Calculated properties

Calculations on C on the B site in c-BN (charge 0, spin 1/2, about C3v symmetry, nucleus: N with 3 B at 1.49 Å, 2.04 Å from the atom with the most spin) with r2SCAN on HSE06 geometries (remark: this charge is never the stable one; in a test radical the isotropic part was over 25% off the all-electron value) yield an a_iso(¹⁴N) of 79.6 MHz and a ¹⁴N anisotropic hyperfine constant b (A∥ = a + 2b) of 10.3 MHz.

With DD-PBE0, we obtain for O-site N in amorphous In-Zn mixed oxide ([In]:[Zn] = 1:3) (at an O site originally bonded to Zn at 1.93 Å, Zn at 2.02 Å, Zn at 2.03 Å, In at 2.11 Å) (remark: a learned potential made the glass; not checked against measurements, and a related check on crystals missed; a single hole may be bound too weakly; one site in one model) an effective U of the defect of -0.13 eV.

Calculations on the etch step *MoOF + *F → MoOF2(g) (the Mo is an adatom, and takes F from the terrace) on Mo(110) with 0.9 F/nm² on the terrace (1.12 nm² cell) with r2SCAN+rVV10 yield a ZPVE correction to the reaction barrier of -0.02 eV.

Calculations on one Ar atom in amorphous HfSiO4 with r2SCAN on r2SCAN+rVV10 geometries (remark: not checked against measurements; a learned potential made the glass) yield a solution energy at the most stable site (relative to the free gas, negative if bound, median of 5 cells) of 0.01 eV.

Calculations on the reaction AlCpI* → AlI* + (Cp)* on Al-terminated Al3Ta(110) with harmonic transition-state theory on rev-vdW-DF2 (remark: this method missed its lab check on barriers) yield a log10 of the forward rate constant in s⁻¹ at 200 °C of 5.9, a log10 of the forward rate constant in s⁻¹ at 300 °C of 7.1 and a log10 of the forward rate constant in s⁻¹ at 400 °C of 7.9.

Calculations on Ia-3 In2O3 with 9.5×10²⁰ Y atoms/cm³ occupying 3.12% of the In positions (periodic array of neutral dopants, site beside 6 O, at the undoped r2SCAN lattice, site symmetry 2, no spin-orbit coupling) with TASK on r2SCAN geometries (remark: the same calculation in HSE06 missed its lab check; another form is close in energy, and other methods may prefer it) yield a theoretical change in the gap between the host-like VBM and CBM on doping of 0.113 eV.

Calculations on a freestanding (010)-oriented ZrO2 thin film 4 cation layers thick, cut from the ferroelectric orthorhombic Pca2_1 phase (polar axis c, with 2 H2O taken up on each face per 27 Å² cell) with r2SCAN+rVV10 (remark: the same calculation in HSE06 missed its lab check; it may have no barrier to the lower form; sensitive to the arrangement of H; only metastable; the k-mesh can miss a band edge) yield an E_vac − E_VBM(bulk) averaged over both surfaces of 7.21 eV.

With r2SCAN+rVV10, we obtain for ZnEt2 adsorbed on hydroxylated bixbyite In2O3(111), with 3.4 bridging OH per nm² (coverage 0.56 per nm², intact) (remark: at best metastable, as a reacted form is lower in r2SCAN+rVV10; a bond of the surface opens) a sum of the net atomic Bader charges over the adsorbate of 0.08 e and an adsorbate-induced shift of the vacuum level of 0.05 eV.

With r2SCAN on r2SCAN+rVV10 geometries, we obtain for Ge substituting for Al at the 180° domain wall on (10-10) in wurtzite AlN (the zigzag inversion boundary IDB*, charge +1, one defect per 93 Å² of wall) (remark: not checked against measurements; uncorrected for its images' field, which can attract the wall) an E_bind (defect–wall, positive when attractive) of 0.017 eV and an absolute energy difference between the two domains of 0.000 eV.

Calculations on an adlayer of atomic Ru on Al-terminated RuAl(100) (1.07 nm² cell) with RPBE//rev-vdW-DF2 (remark: not checked against measurements) yield a ΔEf per adsorbate at 0.9 nm^-2 vs. Ru(s), mean of 1.11 eV.

Calculations on the nickel–yttrium neutral-atom pair in isolation (lowest electronic state found, relative to the separate atoms) with scalar-relativistic ωB97M-V (remark: not checked against measurements) yield an interatomic potential energy U(r) at r = 1.2 Å of 37.60 eV, an interatomic potential energy U(r) at r = 1.3 Å of 22.11 eV, an interatomic potential energy U(r) at r = 1.4 Å of 12.49 eV, an interatomic potential energy U(r) at r = 1.5 Å of 6.607 eV, an interatomic potential energy U(r) at r = 1.6 Å of 3.065 eV and an interatomic potential energy U(r) at r = 1.8 Å of -0.278 eV.

With PBEsol ΔSCF on r2SCAN+rVV10 geometries, we obtain for a surface Al atom (bonded to 6 Ni and 4 Al, and to Br of the adsorbate; level with the adsorbate-free surface's top heavy atom) beside adsorbed atomic Br on bare NiAl(110) surface (coverage 1.08 per nm²) (remark: its lab check passed, but had no case like this) an aluminum 2p3/2 core-electron binding energy shift (ΔCEBE) from the same level in the substrate of 0.38 eV.

Calculations on monoclinic (P21/c) HfO2 with Gd on 6.25% of the cation sites, Ti on 3.12% of the cation sites and compensating vacancies on 1.56% of the O sites (stress-free, one quasi-random Hf29Gd2TiO63 cell) with HSE06 yield an average clamped static dielectric constant of 17.3, a lowest principal static dielectric constant at constant strain of 15.1, an intermediate principal component of the static permittivity tensor (clamped) of 17.7 and a highest principal component of the static clamped-strain permittivity of 19.1.

Calculations on H2O on the Al/Sc-terminated (111) surface of Al3Sc with rev-vdW-DF2 yield a ΔZPVE on adsorption of 0.06 eV, a Bader net charge Q_ads of -0.04 e, a ΔΦ (after minus before adsorption) at one adsorbate per 1.16 nm² of -0.45 eV and a highest unscaled harmonic adsorbate frequency ω_max of 3664 cm-1.

Calculations on Ru replacing one Rh atom at a depth of 0.5 Å in Si-terminated RhSi(011) (MnP structure) (axes b < a < c) with RPBE on rescaled rev-vdW-DF2 geometries (remark: the same calculation in rev-vdW-DF2 missed its lab check on pure metals) yield an E_f(Ru_Rh) with respect to solid Ru and Rh of 0.84 eV and a ΔE_seg (this site minus the equivalent site at 3.3 Å depth) of 0.26 eV.

With HISS, we obtain for an O vacancy near the interface of nitrided SiO2 on Si(001) (1.1 Å into the Si from interface 1, total charge 0, reaction: Si-Si + H2 → Si-H + H-Si) (remark: one path at one site in one model; not checked against measurements) an Ea,fwd of 2.02 eV, a reverse activation energy of 1.99 eV and an energy of the final state relative to the initial state of 0.04 eV.